{"formula": "monoclinic AlGa3N4(010) [wurtzite (11-20)] with a rhombohedral BaTiO3(11-20) overlayer", "xc": "r²SCAN+rVV10", "interface dipole potential [eV]": -1.19}
{"formula": "perovskite LaLuO3(111) with a β-Mo2N(101) overlayer", "xc": "r²SCAN+rVV10", "interface dipole potential [eV]": 1.75}
{"formula": "R-3m LaSb5O12(10-14) on F-43m NbFeSb(110)", "xc": "r²SCAN+rVV10", "interface dipole potential [eV]": 1.17}
{"formula": "Pnma PtSi(011) on Cm B4C(010)", "xc": "r²SCAN+rVV10", "interface dipole potential [eV]": -0.10}
{"formula": "PbI2 on BiTeCl", "xc": "r²SCAN+rVV10", "interface dipole energy [eV]": -0.019}
{"formula": "skutterudite IrSb3(110) with a cubic HfRu(110) overlayer", "xc": "r²SCAN+rVV10", "interface dipole potential [eV]": 0.06}
{"formula": "ZrNI on BiTeI", "xc": "r²SCAN+rVV10", "remark": "unreliable, as it has next to no gap", "interface dipole energy [eV]": -0.03}
{"formula": "BiBrTe/In2Se3-tet heterobilayer", "xc": "r²SCAN+rVV10", "interface dipole energy [eV]": -0.019}